Simulation summary

gadolinium cobalt silicide GdCoSi3 in I4mm by r2SCAN → magnetization M 0.00 Bohr magnetons per atom
niobium palladium arsenide NbPdAs2 in Pnma by r2SCAN → real part of the relative permittivity at 633 nm 4.1, ε″(633 nm) 19
barium neodymium uranium oxide Ba2NdUO6 in C2/m by r²SCAN+U → net moment of the non-4f electrons 0.00 μB per formula unit
Ca-Au-Pb compound Ca5AuPb4 in P4/mmm by r2SCAN → Fermi-level density of states g(EF) in the presence of SOC 0.37 per eV per atom